tetragonal rutile stannic oxide, gallium–hydrogen defect pair (Ga(Sn)–H(i)), charge +1, spin 1/2, about C1 symmetry, nucleus: O with 2 Sn at 2.18 Å, 1 Ga at 2.25 Å and 1 H at 2.45 Å, with the most spin
functional: DD-PBE0 on HSE06 geometries
isotropic ¹⁷O hyperfine coupling a: -51.0 MHz
axial ¹⁷O hyperfine coupling b (A∥ = a + 2b): -133 MHz
quadrupole coupling eQVzz/h of ¹⁷O: -13.8 MHz
net spin on the atom (in its Voronoi cell): 0.908 electrons

baddeleyite-type hafnia, sulfur–tin defect pair (S(O)–Sn(Hf)), charge -1, spin 1/2, on the O site with 3 Hf at a mean 2.08 Å, about C1 symmetry, nucleus: O with 3 Hf at 2.07 to 2.12 Å, 5.01 Å from the atom with the most spin
functional: DD-PBE0 on HSE06 geometries
remark: this charge is never the stable one
isotropic ¹⁷O hyperfine coupling a: -11.3 MHz
axial ¹⁷O hyperfine coupling b (A∥ = a + 2b): -3.54 MHz
net spin on the atom (in its Voronoi cell): 0.026 electrons

ordered Hf0.5Zr0.5O2 [Pc, monoclinic], lanthanum–lanthanum defect pair (La(Hf)–La(Zr)), polar orthorhombic phase, Hf and Zr in alternate (001) planes, charge -1, spin 1/2, about C1 symmetry, nucleus: O with 2 Hf at 2.14 to 2.21 Å, 1 O at 2.26 Å and 1 Zr at 2.26 Å, with the most spin
functional: r2SCAN on HSE06 geometries
remark: this charge is never the stable one; the defect's images may have set the spin's place; in a test radical the isotropic part was over 25% off the all-electron value
isotropic ¹⁷O hyperfine coupling a: -83.6 MHz
axial ¹⁷O hyperfine coupling b (A∥ = a + 2b): -82.0 MHz

sapphire (aluminum oxide), fluorine–germanium defect pair (F(O)–Ge(Al)), charge +1, spin 1/2, about C1 symmetry, nucleus: O with 3 Al at 1.85 to 1.99 Å and 1 Ge at 1.89 Å, 1.89 Å from the atom with the most spin
functional: DD-PBE0 on HSE06 geometries
remark: this charge is never the stable one
isotropic ¹⁷O hyperfine coupling a: -97.5 MHz
axial ¹⁷O hyperfine coupling b (A∥ = a + 2b): -19.0 MHz
quadrupole coupling eQVzz/h of ¹⁷O: 3.30 MHz
net spin on the atom (in its Voronoi cell): 0.110 electrons

monoclinic gallium(III) oxide, iron–magnesium defect pair (Fe(Ga)–Mg(Ga)), charge +1, spin 3/2, on the Ga site with 6 O at a mean 2.00 Å and the Ga site with 6 O at a mean 2.00 Å, about C1 symmetry, nucleus: O with 1 Fe at 1.83 Å and 2 Ga at 1.91 to 2.05 Å, 1.83 Å from the atom with the most spin
functional: r2SCAN on HSE06 geometries
remark: the ground state is unsure; in a test radical the isotropic part was over 25% off the all-electron value
isotropic ¹⁷O hyperfine coupling a: -8.32 MHz
axial ¹⁷O hyperfine coupling b (A∥ = a + 2b): 5.68 MHz

α-quartz silicon dioxide, zirconium–oxygen defect pair (Zr(Si)–O(i)), charge -1, spin 1/2, about C1 symmetry, nucleus: O with 1 Si at 1.68 Å and 1 Zr at 2.05 Å, part of the defect, 2.04 Å from the atom with the most spin
functional: DD-PBE0 on HSE06 geometries
isotropic ¹⁷O hyperfine coupling a: -32.7 MHz
axial ¹⁷O hyperfine coupling b (A∥ = a + 2b): -72.1 MHz
quadrupole coupling eQVzz/h of ¹⁷O: -4.74 MHz
net spin on the atom (in its Voronoi cell): 0.413 electrons

monoclinic zirconium dioxide, carbon–silicon defect pair (C(O)–Si(Zr)), charge +3, spin 1/2, on the O site with 3 Zr at a mean 2.09 Å, about C1 symmetry, nucleus: O with 1 Si at 1.74 Å and 3 Zr at 2.21 to 2.46 Å, 2.63 Å from the atom with the most spin
functional: PBEsol on HSE06 geometries
isotropic ¹⁷O hyperfine coupling a: -7.03 MHz
axial ¹⁷O hyperfine coupling b (A∥ = a + 2b): -2.80 MHz
quadrupole coupling eQVzz/h of ¹⁷O: -2.40 MHz
net spin on the atom (in its Voronoi cell): 0.018 electrons

zircon-type hafnium orthosilicate, hafnium-site cobalt (Co(Hf)), charge -3, spin 1, about C2v symmetry, nucleus: O with 1 Si at 1.60 Å, 1 Hf at 2.10 Å and 1 Co at 2.15 Å, 2.15 Å from the atom with the most spin, mean of 2 alike
functional: HSE06
isotropic ¹⁷O hyperfine coupling a: -15.7 MHz
axial ¹⁷O hyperfine coupling b (A∥ = a + 2b): -1.47 MHz
quadrupole coupling eQVzz/h of ¹⁷O: -2.51 MHz
field-gradient asymmetry η: 0.76
net spin on the atom (in its Voronoi cell): 0.009 electrons
net s spin on the atom (in its PAW sphere): 0.003 electrons